Calculated properties

formula & symmetry & method & result \\
\hline
Ni₅Cu & #65 & DFT (r2SCAN) & electric field gradient Vzz at Cu 0.66 ×10²¹ V/m²; η of the EFG at Cu 0.85; magnitude of the Cu quadrupole coupling constant 3.54 MHz; Cu NQR frequency ν_NQR (highest line) 1.97 MHz \\
CaGa2Al & Cmcm & DFT (r2SCAN) & reflection dip wavelength λ_dip 600 nm; reflectance at the dip 56 % \\
NiPd₂Pt₅ & #139 & DFT (r2SCAN) & calculated band gap 0.00 eV \\
Ca₂Mg₅Zn₂Al & #127 & DFT (r2SCAN) & lightness (L*) 91; redness (a*) 1; b* coordinate in CIELAB colour space 6; chroma in the CIE L*a*b* colour space 6 \\
C₁₆H₁₄CaN₂O₄ & #15 & r2SCAN+rVV10 & incompressibility 18 GPa \\
Sc₃Ru₂In & #123 & DFT (r2SCAN) & average volume per atom 18.3 Å^3/atom \\
C14H10N8S2 & P-1 & r2SCAN+rVV10 shifted to the HSE06 gap & direct absorption onset at α = 1 μm⁻¹ 4.01 eV; calculated E_onset − Eg 0.14 eV; direct absorption onset at α = 10 μm⁻¹ 4.72 eV; α_direct at λ = 589 nm 0.00 per μm; ideal solar conversion efficiency of a 0.5 micron thick PV cell without phonon-assisted absorption 0.0 % \\
YNpO₄(OH)₂ & #2 & DFT (r2SCAN) & energy offset of the second conduction band from the first 0.63 eV; hole effective mass mp* 2.8 m_0; mdh* 5.0 m_0; 300 K effective density of valence-band states NV 2.8e+20 per cm³; VB1–VB2 splitting 0.43 eV \\
BiRh₂Se₂ & #11 & DFT (r2SCAN) & calculated Eg^SOC 0.00 eV \\
Th5GeSb4 & I4/m & r2SCAN+rVV10 & density of states at the Fermi energy 0.65 per eV per atom \\
C6H5O2N & P-1 & DFT (r2SCAN) & r2SCAN band gap without spin-orbit coupling 3.51 eV \\
Y2Fe2C3 & C2/m & DFT (r2SCAN) & density of states at the Fermi energy 0.40 per eV per atom \\
CaMnZr₂N₄ & #63 & hybrid DFT (HSE06) & calculated minimum direct band gap 0.67 eV \\
TiMo₂NiP₄ & #164 & DFT (r2SCAN) & imaginary dielectric function ε2 (interband only) at 0.5 eV 51; imaginary dielectric function ε2 (interband only) at 0.75 eV 40; imaginary dielectric function ε2 (interband only) at 1 eV 30; imaginary dielectric function ε2 (interband only) at 1.25 eV 26; imaginary dielectric function ε2 (interband only) at 1.5 eV 23; imaginary dielectric function ε2 (interband only) at 2 eV 17 \\
C₁₁H₁₄AuCl₄NOS & #2 & r2SCAN+rVV10 & per-atom electron population of the occupied N(2p) states 3.5; centroid of the occupied N 2p PDOS (E_VBM = 0) -6.63 eV; per-atom electron population of the occupied H(1s) states 0.7; centroid of the occupied H 1s PDOS (E_VBM = 0) -5.12 eV; per-atom electron population of the occupied Au(5d) states 9.0; centroid of the occupied Au 5d PDOS (E_VBM = 0) -3.81 eV \\
CrFe4Rh5 & P4/mmm & DFT (r2SCAN) & shortest Fe–Rh bond length 2.57 Å; shortest Cr–Rh bond length 2.63 Å \\